monoclinic Ag3CuIn2Sn2 (Pm) by DFT-PBE -> shortest Sn–neighbor distance in the first coordination shell 2.767 angstrom, longest Sn–X distance (X = first-shell neighbor) 3.739 angstrom
Cu2In3Sn (Amm2), at 1.5 GPa by DFT (r2SCAN) (remark: doubtful) -> shortest Sn–neighbor distance in the first coordination shell 2.903 angstrom
monoclinic Pb2Sn4S3Se3 (P2/m) by DFT-PBEsol -> shortest Sn–neighbor distance in the first coordination shell 2.921 angstrom, longest Sn–X distance (X = first-shell neighbor) 2.936 angstrom
monoclinic Ag3Zn3Sn2 (Pm), +1% biaxial (010) strain at constant perpendicular cell length by DFT (r2SCAN) (remark: doubtful: the cell may not be fully relaxed) -> shortest Sn–neighbor distance in the first coordination shell 2.922 angstrom, longest Sn–X distance (X = first-shell neighbor) 3.308 angstrom
monoclinic SiSn (Cm) by DFT-PBEsol -> shortest Sn–neighbor distance in the first coordination shell 2.530 angstrom, longest Sn–X distance (X = first-shell neighbor) 2.809 angstrom
monoclinic Ni3Sn2Bi2 (C2/m) by DFT-PBEsol -> shortest Sn–neighbor distance in the first coordination shell 2.631 angstrom, longest Sn–X distance (X = first-shell neighbor) 2.788 angstrom
SnSiO4 (P2) by DFT-PBEsol -> shortest Sn–neighbor distance in the first coordination shell 1.929 angstrom, longest Sn–X distance (X = first-shell neighbor) 1.952 angstrom
monoclinic Ag5CuSn2 (Pm) by DFT-PBE -> shortest Sn–neighbor distance in the first coordination shell 2.878 angstrom, longest Sn–X distance (X = first-shell neighbor) 3.090 angstrom
WRe2SnTe8 (Pm) by PBE+D3(BJ) -> shortest Sn–neighbor distance in the first coordination shell 2.863 angstrom, longest Sn–X distance (X = first-shell neighbor) 3.486 angstrom